{"compound": "BCIn2Ni2Rh4", "space_group": "I4/mmm", "method": "HSE03", "calculated E_gap [eV]": 0.00}
{"compound": "Al2CaSe4", "system": "(100) slab, ~7 Å thick, indexed on the ordered crystal's axes", "method": "TASK", "calculated E_gap [eV]": 4.68}
{"compound": "Bi2La3Se", "system": "(10-10) slab, about 12 Å thick, orientation given in the ordered crystal's axes, with antimony in place of the outermost bismuth", "method": "HSE", "calculated E_gap [eV]": 0.00}
{"compound": "HfTiTaFe", "space_group": "Fmmm", "method": "GGA-PBEsol", "remark": "doubtful: it relaxed to a cell whose proportions differ from the given one's by over 8%", "calculated E_gap [eV]": 0.00}